First-principles data

MoSeTe, sheet, +3% uniaxial strain along a shortest lattice vector, other dimensions held by DFT-PBE (remark: without LO-TO splitting) → highest zone-center phonon 311 cm⁻¹
In2AuSn (P3m1) by DFT-PBE (remark: doubtful) → mean Fermi velocity 8.809 10⁵ m/s
Sc2Ge2Se5 (P-3m1) by rVV10 → volume 24 Å³ per atom
Sn2CSi5 (Cmm2), at 4 GPa by PBE+D3 → volume 20 Å³ per atom
bcc K by DFT-r2SCAN → density of states within about 0.2 eV of the Fermi level 0.691 states/eV per atom, mean Fermi velocity 9.133 10⁵ m/s, shear modulus (Hill average) 1.34 GPa, Young's modulus (Hill average) 3.56 GPa, elastic constant C11 4.18 GPa, elastic constant C12 3.29 GPa; vs experimental value: shear modulus = 1.3 GPa (bcc), Young's modulus = 3.4 GPa, C11 = 3.7 GPa (300 K), C12 = 3.1 GPa (cubic, single crystal, 298 K, adiabatic)
CuBiAsCl (R3m), at 2 GPa by PBE+D3(BJ) → volume 25 Å³ per atom
Cu3Mn2VO6 (Cm) by PBE+U → magnetic moment 0.0 μB per atom
ordered PbGe0.5Sn0.5 (Pmm2) by DFT-PBEsol → volume 35 Å³ per atom
rock-salt ZrN (Fm-3m) by DFT-PBE → density 7.197 g/cm³, mean distance to the nearest neighbour 2.298 Å, lattice constant a 4.596 Å, mean distance from the N site to its 6 nearest neighbours 2.298 Å; vs experimental value: density = 7.349 g/cm³ (NaCl type, X-ray density), a = 4.578 Å (fcc)
Ru4GeSi3 (R3), +3% uniaxial strain along [0001] by MACE-MPA-0 (machine-learned potential) → energy relative to the unstrained cell 10.81 meV/atom, uniaxial stress, positive in tension 8.218 GPa
NaInF4 (R-3m) by DFT-PBEsol → bulk modulus 63 GPa
ordered Al0.75In0.25N (P6_3mc), +3% isotropic strain within the (0001) plane by DFT-PBEsol → strain normal to the (0001) plane -1.863 %